Simulation summary

[PBEsol] a 2-atom Mo cluster on TiN(111), with a full layer of NH in the places of the next N, lowest form found, unreacted with the surface (remark: the same calculation in r2SCAN+rVV10 missed its lab check; rests on an intact structure that is metastable against reacting with the surface; an idealized termination): E_b/n relative to isolated adatoms (positive = attractive) = 0.11 eV, E_detach (one atom to an isolated adatom) = 0.23 eV, formation energy per atom relative to the bulk metal = 2.84 eV, binding energy per atom relative to free atoms (positive = bound) = 4.28 eV